LDA predicts that a (210)-oriented surface of orthorhombic SrPtZn (Pnma) has a surface energy of 0.92 J/m².
r2SCAN predicts that the (010) surface of Sc2ZrN2 (Immm) has a surface energy of 1.44 J/m².